Crystal & Symmetry & System & Theory & Remark & Result \\
\hline
GaN & - & complex formed by a substitutional beryllium impurity at the gallium site and a substitutional zinc impurity at the gallium site (Be(Ga)–Zn(Ga)), charge -1, spin 1/2, about C1 symmetry, nucleus: Ga with 4 N at 1.95 to 1.97 Å, 4.59 Å from the atom with the most spin & r2SCAN on HSE06 geometries & the sign means little, as η is near 1 & e²qQ/h for ⁶⁹Ga 5.98 MHz \\
β-Ga2O3 & C2/m & Be on Ga's site next to Hf on Ga's site, charge +1, spin 1/2, on the Ga site with 4 O at a mean 1.84 Å and the Ga site with 6 O at a mean 2.00 Å, about C1 symmetry, nucleus: Ga with 4 O at 1.83 to 1.88 Å, 3.35 Å from the atom with the most spin & PBEsol on HSE06 geometries & - & e²qQ/h for ⁶⁹Ga 20.9 MHz; integrated spin magnetization in the atom's Voronoi volume 0.000 electrons \\